Simulation summary

Hg1 In2 Se2 Te2 in P2, #3
functional: PET-OMAD-S (machine-learned potential)
E_f: -0.34 eV per atom

K2 Li2 Te4 Ti1 in C222, #21
functional: PET-OMat-S+D3(BJ) (machine-learned potential)
lowest zone-centre optic mode frequency (negative when imaginary): 30.38 1/cm

F6 Ni1 Pt1 in R-3, #148, biaxially strained by +1.5% in the (10-10) plane, cell otherwise fixed
functional: DFT-r2SCAN
remark: without LO-TO splitting
top zone-centre optical mode: 582 1/cm

NaRa2O6Br in Fm-3m, -1% biaxial strain in the (001) plane
functional: DFT-HSE06
mass density: 7.527 g/cm³
mean nearest-neighbour (NN) spacing: 2.069 Å
d_min(O–first shell): 1.778 Å
distance from O to its farthest first-shell neighbor: 1.786 Å